DFT results

Calculations on the reaction H2Se(g) → SeH* + H* (dissociative adsorption) at neighbouring atoms of two dimers in one row (bare Si and bare Si) on clean Si(001)-2×1 (2.36 nm² cell) with r2SCAN+rVV10 (remark: a state with two lone dangling bonds may have a lower, spin-polarized form) yield a product-state bond length of the newly formed Se–Si bond of 2.30 Å and a product-state bond length of the newly formed H–Si bond of 1.49 Å.